DFT results

W₂MoAl₃N₆ [P3m1, #156], neutral Va_Al center (site 2 of 3), 48-atom supercell, referenced to the pure elements by PET-OMat-S (machine-learned potential) => ΔEf 6.67 eV
Ca₃Au₄Zn₂In₂ [P3̄m1, #164], neutral Auᵢ center, 33-atom supercell, referenced to the pure elements by SevenNet-0 (machine-learned potential) => ΔEf -0.12 eV
Lu₃Pd₄ [R3̄, #148], neutral Va_Lu center, Lu-rich case, periodic cell with 28 atoms by HSE06 hybrid DFT (remark: doubtful: it includes the strain energy of another functional's geometry) => ΔEf 3.01 eV
MgIn₂VO₆ [R3, #146], neutral vanadium antisite on the Mg site, 40-atom supercell, referenced to the pure elements by DFT (PBEsol) => ΔEf 1.32 eV
Zn₆S₅Se [C2, #5], neutral Se_S center (site 1 of 3), 36-atom supercell, referenced to the pure elements by DFT (PBEsol) => ΔEf 0.36 eV
MgZnO2 [P2/m], neutral O vacancy (next to 5 Mg and 1 Zn), 32-atom cell, from the pure elements by r²SCAN+D4 => ΔEf 6.62 eV
YCu3Ga2 [P63/mmc], neutral Cu vacancy (7-fold site), 36-atom cell, from the pure elements by DFT (PBEsol) => ΔEf 0.66 eV
Sc2IrInO8 [Cmmm], neutral Li interstitial, 24-atom cell, from the pure elements by PET-OMat-S (machine-learned potential) => ΔEf -3.04 eV
Y₆PAs₅ [C2/m, #12], neutral Va_As center (site 3 of 3), 36-atom supercell, referenced to the pure elements by r²SCAN+D3(BJ)-ATM => ΔEf 3.81 eV
ScAl₅N₆ [P31m, #157], neutral Va_Al center (site 2 of 2), 36-atom supercell, referenced to the pure elements by DFT (PBEsol) => ΔEf 9.72 eV
Ca₂NCl (calcium nitride chloride) [P6₃/mmc, #194], neutral Va_N center, 32-atom supercell, referenced to the pure elements by MACE-MPA-0 (machine-learned potential) => ΔEf 3.89 eV
Mg₃RuRh₂Sn₃ [P6̄2m, #189], neutral Mgᵢ center, 27-atom supercell, referenced to the pure elements by BEEF-vdW (remark: doubtful: it includes the strain energy of another functional's geometry) => ΔEf 2.06 eV
ZnIn₂TiO₆ [R3, #146], neutral Oᵢ center, 40-atom supercell, referenced to the pure elements by SevenNet-l3i5+D3(BJ) (machine-learned potential) => ΔEf 1.58 eV
Cr₂Ni₁₃ [P1̄, #2], neutral Va_Ni center (site 7 of 7), Ni-rich case, periodic cell with 30 atoms by DFT-LDA (remark: doubtful: it includes the strain energy of another functional's geometry) => ΔEf 2.26 eV
V₅P₃ [P6₃/mcm, #193], neutral Va_V center (8-fold site), P-rich case, periodic cell with 32 atoms by DFT (PBEsol) => ΔEf -0.15 eV
Hf4NbN4 [I4/m], neutral Nb-on-Hf antisite, 36-atom cell, from the pure elements by DFT (PBEsol) => ΔEf 1.04 eV
LaRu₂In₂B [P4/mmm, #123], neutral Va_La center, 24-atom supercell, referenced to the pure elements by r²SCAN+D3(BJ)+SOC (remark: doubtful: it includes the strain energy of another functional's geometry) => ΔEf 3.58 eV
Ag₈CuIn₃ [P3m1, #156], neutral Ag_Cu center, 48-atom supercell, referenced to the pure elements by SG4 (remark: doubtful: it includes the strain energy of another functional's geometry) => ΔEf -0.69 eV
In₂Al₃P₂Sb₃ [Cm, #8], neutral Oᵢ center, 30-atom supercell, referenced to the pure elements by AM05 (remark: doubtful: it includes the strain energy of another functional's geometry) => ΔEf -2.91 eV
ordered Ge₀.₄Si₀.₆ [Imma, #74], neutral Siᵢ center, Ge-rich case, periodic cell with 50 atoms by BLYP (remark: doubtful: it includes the strain energy of another functional's geometry) => ΔEf 5.16 eV
Ba2Ag4Bi3Sb [P-4m2], neutral Ag vacancy (site 3 of 3), 30-atom cell, from the pure elements by MS-PBEl (remark: doubtful: it includes the strain energy of another functional's geometry) => ΔEf 0.49 eV
ordered Hf₀.₅Ti₀.₅S₂ [P2₁/m, #11], neutral Sᵢ center, 36-atom supercell, referenced to the pure elements by N12 (remark: doubtful: it includes the strain energy of another functional's geometry) => ΔEf 0.86 eV
YInSnBr₆ [P312, #149], neutral Snᵢ center, 27-atom supercell, referenced to the pure elements by r²SCAN+rVV10 => ΔEf 1.35 eV
ordered Cd₀.₂₅Zn₀.₇₅O [Pm, #6], neutral Va_Zn center (site 1 of 6), 32-atom supercell, referenced to the pure elements by r²SCAN+D3(BJ) (remark: doubtful: it includes the strain energy of another functional's geometry) => ΔEf 6.31 eV